DFT results

crystal & symmetry & system & theory & remark & result & experiment \\
\hline
Ge₄SSe₂Te & Pm & - & rev-vdW-DF2 & - & hole mass (harmonic mean over directions) 0.569 m_e & - \\
cubic Ba2BiTaO6 & Fm-3m & +1.5% uniaxial strain along [001] & PBE & - & hole mass (harmonic mean over directions) 0.369 m_e; energy relative to the unstrained cell 2.240 meV/atom; uniaxial stress, positive in tension 3.070 GPa & - \\
Hf3GeO8 & P2/m & at 3 GPa & LAK & - & hole mass (harmonic mean over directions) 1.906 m_e & - \\
Sn₂GeSiO₈ & C2 & - & PBEsol & doubtful & hole mass (harmonic mean over directions) 6.103 m_e & - \\
Cu₅AgI₆ & Pm & uniaxial strain ∥ [010]: +0.75% & PBE+D3+SOC & - & hole mass (harmonic mean over directions) 0.392 m_e & - \\
ordered PbS₀.₃₇₅Se₀.₆₂₅ & Pm & ε_biax = +0.8% in the (001) plane & optB88-vdW & doubtful & hole mass (harmonic mean over directions) 0.142 m_e & - \\
BaTiO₃ (barium titanate) & I4/m & ε_biax = +1% in the (001) plane & r2SCAN & - & hole mass (harmonic mean over directions) 2.360 m_e; energy relative to the unstrained cell 0.822 meV/atom; mean in-plane stress, positive in tension 1.113 GPa & - \\
orthorhombic strontium hydride & - & ε_biax = -1.2% in the (001) plane & WC & - & hole mass (harmonic mean over directions) 2.286 m_e; energy relative to the unstrained cell 1.021 meV/atom; mean in-plane stress, positive in tension -0.972 GPa & - \\
alpha-silver orthovanadate & - & ε_biax = -1.5% in the (001) plane & PBEsol & - & hole mass (harmonic mean over directions) 1.085 m_e; energy relative to the unstrained cell 1.371 meV/atom; mean in-plane stress, positive in tension -0.903 GPa & - \\
Al2PAs & R3m & - & MS2 & - & hole mass (harmonic mean over directions) 0.325 m_e & - \\
HfGeSi4N8 & Pm & +2.4% biaxial strain in the (001) plane & PBE & - & hole mass (harmonic mean over directions) 1.207 m_e & - \\
InBN₂ & R3m & under 5 GPa pressure & optB88-vdW & - & hole mass (harmonic mean over directions) 0.351 m_e & - \\
Ga3AlN4 & Pm & - & PBE & - & hole mass (harmonic mean over directions) 0.558 m_e & - \\
LaNaAsI & P4/mmm & - & r2SCAN & doubtful & hole mass (harmonic mean over directions) 0.227 m_e & - \\
NaLaTi₂O₆ (sodium lanthanum titanate) & Amm2 & - & PBE & doubtful & hole mass (harmonic mean over directions) 1.345 m_e & - \\
Zn₄CdMgO₆ & P2/m & ε_biax = -0.8% in the (001) plane & r2SCAN & doubtful & hole mass (harmonic mean over directions) 0.734 m_e & - \\
CuPt-ordered InGaP2 & R3m & +3% biaxial strain in the (0001) plane, other dimensions held & GLLB-SC & - & hole mass (harmonic mean over directions) 0.276 m_e & - \\
cubic indium phosphide & F-43m & uniaxial strain ∥ [111]: +1% & r2SCAN+rVV10 & - & hole mass (harmonic mean over directions) 0.168 m_e & unstrained InP (zincblende, F-43m): hole mass 0.6 m_e \\
cubic SrZrO3 & Pm-3m & - & PBEsol & doubtful & hole mass (harmonic mean over directions) 1.237 m_e & - \\
Al₅C₃N & P6₃/mmc & - & PBEsol & - & hole mass (harmonic mean over directions) 0.698 m_e & - \\
ScInAlGaO6 & R3 & -1.5% biaxial strain in the (0001) plane & PBEsol & doubtful & hole mass (harmonic mean over directions) 2.509 m_e; mean in-plane stress, positive in tension -6.270 GPa & - \\
BaMg2PAs & P4mm & - & WC & - & hole mass (harmonic mean over directions) 0.521 m_e & - \\
GaInO₃ & Cm & uniaxial strain ∥ [001]: +1.6% & PBE & doubtful & hole mass (harmonic mean over directions) 1.984 m_e & - \\
Ti₂ZrBa₃O₉ & Pmm2 & - & r2SCAN & doubtful & hole mass (harmonic mean over directions) 1.349 m_e & - \\